Calculated properties

Within HSE06, an Ag_Zr center in monoclinic O2Zr (charge +2, spin 1/2, about C1 symmetry, nucleus: Ag with 6 O at 1.96 to 2.10 Å, part of the defect, 2.87 Å from the atom with the most spin) (remark: transition-metal guests' couplings missed their lab check; a lower, rearranged state exists) is found to have a ¹⁰⁷Ag isotropic hyperfine parameter A_iso of 3.10 MHz and a ¹⁰⁷Ag dipolar hyperfine coupling T (A_∥ = a_iso + 2T) of -0.18 MHz.